DFT results

BaCaZnAs2 [#36] / r2SCAN and r2SCAN+rVV10 / maximum polar-mode LO frequency ωLO: 255 cm⁻¹
Sc2In [#194] / r2SCAN meta-GGA / √⟨u_c²⟩ of Sc at 298 K: 0.106 Å / Sc RMS displacement ⊥ c at 298 K: 0.098 Å / √⟨u_c²⟩ of In at 298 K: 0.095 Å / In RMS displacement ⊥ c at 298 K: 0.088 Å
Ag2ZnF4 [#55] / r2SCAN meta-GGA / distance between the nearest zinc and fluorine atoms: 1.98 Å / distance between the nearest silver and fluorine atoms: 2.37 Å
SrAl4Sb2O12 [#87], evaluated at temperature T = 600 K / r2SCAN meta-GGA / κL along a: 2.8 W/(m·K) / lattice thermal conductivity κl in the b direction: 2.8 W/(m·K) / c-axis phonon thermal conductivity kph: 3.7 W/(m·K)
PtIn6Ga2O8 [#225], electron carriers / r2SCAN + spin-orbit coupling (remark: The undoped crystal's own electrons and holes change the coefficient by 10 μV/K or more up to 10¹⁸ per cm³ at 900 K, and the second set's often at heavier doping and lower temperature too. Those values hang on the gap, and on giving electrons and holes the same relaxation time. r2SCAN usually makes a gap too narrow. HSE06 gives these bands a gap of 1.47 eV) / Seebeck coefficient (1e+18 cm⁻³ doping, 300 K): -241 uV/K / Seebeck coefficient (1e+19 cm⁻³ doping, 300 K): -87 uV/K / Seebeck coefficient (1e+20 cm⁻³ doping, 300 K): -26 uV/K
AgInS2 [#33] / r2SCAN meta-GGA (remark: without LO-TO splitting) / highest Γ-point phonon frequency: 329 cm⁻¹
CaIn2S4 [#66] / r2SCAN meta-GGA / phonon free energy at 50 K: 34 meV/atom / phonon free energy at 100 K: 30 meV/atom / phonon free energy at 200 K: 10 meV/atom / phonon free energy at 298 K: -19 meV/atom / phonon free energy at 600 K: -152 meV/atom / phonon free energy at 1000 K: -387 meV/atom
SrCaP2 [#189] / r2SCAN meta-GGA / no: 2.439 / n (E ∥ c): 2.956
PbBAsO5 [#144] / r2SCAN meta-GGA / frequency of the strongest IR mode: 797 cm⁻¹ / infrared intensity IIR of the strongest IR-active phonon: 1013 km/mol / total infrared intensity: 6637 km/mol / maximum polar-mode LO frequency ωLO: 1128 cm⁻¹
CsXeF7 [P213] / r2SCAN meta-GGA / specific isochoric heat capacity cv at T = 298 K: 0.488 J g⁻¹ K⁻¹
CsS3 [#2] / r2SCAN + spin-orbit coupling / intrinsic charge-carrier density (ni, 900 K): 7.6e+15 per cm³
Cs2PbCl6 [#225] / r2SCAN and r2SCAN+rVV10 / maximum polar-mode LO frequency ωLO: 280 cm⁻¹